Crystal	System	Functional	Remark	Cl 2p3/2 BE (vs. E_F, one-point calibration to experiment) [eV]
bare Pt(111)	Cl atom (bonded to Hf, and to Pt of the surface; one of 3 alike) of intact adsorbed HfCl4, coverage 0.94 per nm²	RPBE ΔSCF on r2SCAN+rVV10 geometries	its lab check passed, but had no case like this	198.08